| compound | space group | theory | result |
|---|---|---|---|
| cubic V6NiPt | Pm-3 | HSE | calculated energy band gap 0.00 eV |
| trigonal SnGe2O6 | P-31m | SevenNet-l3i5 (machine-learned potential) | softest optical mode frequency at q = 0 (negative if unstable) 159.1 cm^-1 |